crystal	space group	method	remark	E_f [eV atom⁻¹]
Sn2AgCsO3	C2, No. 5	LDA	doubtful: it includes the strain energy of another functional's geometry	-1.05